First-principles data

formula; case; functional; remark; oxygen-17 quadrupolar coupling C_Q [MHz]
am-InGaZnO4; "O atom (bonded to 2 In and 1 Ga; 3.06 Å from the defect) at an O vacancy holding two H (charge +2; as one H on metal and a hydroxyl; the missing O was bonded to 2 In, 1 Ga and 1 Zn; nearest metals In at 2.0 Å, Zn at 2.1 Å, Ga at 2.3 Å, In at 2.8 Å and Zn at 3.2 Å)"; LAK on r²SCAN geometries; "such values missed their lab check; a learned potential made the glass"; 3.98